Calculated properties

| Formula | System | Functional | Remark | Result |
|---|---|---|---|---|
| low-density amorphous InGaZnO4 (5.24 g/cm³) | Ga atom (bonded to 5 O; 3.53 Å from the defect) at an O vacancy holding one H (charge -1; as H on metal; the missing O was bonded to 1 Ga and 2 Zn; nearest metals Zn at 1.3 Å, Zn at 1.6 Å, Ga at 1.7 Å, In at 3.1 Å and Zn at 3.5 Å) | r2SCAN meta-GGA | such values missed their lab check; a learned potential made the glass; metals trap two of the electrons, and in HSE06 such forms are almost never as stable as charge +1 | quadrupole coupling C_Q of ⁷¹Ga -11.5 MHz; field-gradient asymmetry η 0.86 |
| amorphous multicomponent oxide with In, Ga and Zn cations in a mole ratio of 3:1:2 | Ga atom (bonded to 5 O at 1.87 to 2.07 Å), melt-quench model no. 4, without defects | HSE06 on r2SCAN geometries | such values missed their lab check; a learned potential made the glass | quadrupole coupling C_Q of ⁷¹Ga -13.6 MHz |
| amorphous In-Ga-Zn oxide (In:Ga:Zn = 1:1:4) | Ga atom (with a share of the trapped electrons; neighbours O at 1.98, 2.04, 2.06 and 2.09 Å; nearest metal Zn at 2.57 Å; 1.59 Å from the defect) at an O vacancy (charge 0; the missing O was bonded to 1 In, 1 Ga and 2 Zn; nearest metals Ga at 1.6 Å, Zn at 1.7 Å, In at 2.4 Å, Zn at 2.6 Å and Zn at 3.3 Å) | LAK on r2SCAN geometries | such values missed their lab check; a learned potential made the glass | quadrupole coupling C_Q of ⁷¹Ga 23.7 MHz; field-gradient asymmetry η 0.42 |
| amorphous multicomponent oxide with In, Ga and Zn cations in a mole ratio of 1:3:2 | Ga atom (bonded to 4 O at 1.80 to 1.88 Å) (the higher in coupling of 2 such), melt-quench model no. 4, without defects | r2SCAN meta-GGA | such values missed their lab check; a learned potential made the glass | quadrupole coupling C_Q of ⁷¹Ga 16.6 MHz; field-gradient asymmetry η 0.69 |
| indium gallium oxide (amorphous, 1 In per 5 Ga) | Ga atom (with a share of the trapped electrons; neighbours O at 1.85, 1.90, 2.04 and 2.31 Å; nearest metal Ga at 2.46 Å; 1.59 Å from the defect) at an O vacancy (charge 0; the missing O was bonded to 3 Ga; nearest metals Ga at 1.5 Å, Ga at 1.6 Å, Ga at 2.2 Å, Ga at 3.5 Å and Ga at 3.9 Å) | HSE06 on r2SCAN geometries | such values missed their lab check; a learned potential made the glass | quadrupole coupling C_Q of ⁷¹Ga -26.1 MHz; field-gradient asymmetry η 0.85 |
| amorphous multicomponent oxide with In, Ga and Zn cations in a mole ratio of 1:3:6 | Ga atom (bonded to 5 O at 1.83 to 2.21 Å), melt-quench model no. 2, without defects | LAK on r2SCAN geometries | such values missed their lab check; a learned potential made the glass | quadrupole coupling C_Q of ⁷¹Ga -22.8 MHz |
| amorphous multicomponent oxide with In, Ga and Zn cations in a mole ratio of 2:1:1 | Ga atom (bonded to 4 O; 3.53 Å from the defect) at interstitial H (charge +1; as a hydroxyl; nearest metals Zn at 2.2 Å, Ga at 2.4 Å, Zn at 2.4 Å, In at 2.6 Å and In at 2.8 Å) | HSE06 on r2SCAN geometries | such values missed their lab check; a learned potential made the glass | quadrupole coupling C_Q of ⁷¹Ga 21.8 MHz |
| indium gallium oxide (amorphous, 1 In per 2 Ga) | Ga atom (bonded to 5 O at 1.86 to 2.03 Å), melt-quench model no. 2, without defects | r2SCAN with semicore states | such values missed their lab check; a learned potential made the glass | quadrupole coupling C_Q of ⁷¹Ga -8.7 MHz |